DFT results

monoclinic C6H16Cu2F4N2O6P2 [P21/c] | r²SCAN+rVV10 | Cu magnetic moment 0.73 μ_B
tetragonal LaMg9Pd2 [I41/amd] | r2SCAN | volume 22 Å³/atom
triclinic C22H32N2O11 [P1] | HSE06 | theoretical direct band gap 5.58 eV | theoretical Eg (with SOC) 5.52 eV
Zr5Mn4Cu [P4/mmm] | r2SCAN | bulk modulus B 88 GPa